| crystal | system | functional | remark | IR intensity per cell from the dynamic dipole normal to the surface [km/mol] |
|---|---|---|---|---|
| α-cristobalite SiO2(101) with 4.9 single silanols per nm² | band of the symmetric Mo-Cl stretch of Cl bonded to Mo (one mode per cell) at the reacting site before the step O-MoCl4* + AlMe3 → O-MoMeCl3* + AlMe2Cl (earlier: MoCl5 binds at O-H and loses Cl as HCl), 1.6 nm² cell | PBEsol | not checked against measurements | 24 |
| otherwise H-saturated Si(110) surface | band of the umbrella of GeH3 bonded to Ge (one mode per cell) at the reacting site after the step GeH4(g) → GeH3* + H* (at two bonded surface atoms (bare Ge and bare Ge)), supercell cross-section 1.3 nm² | r2SCAN+rVV10 | not checked against measurements; the product may have lower forms | 90 |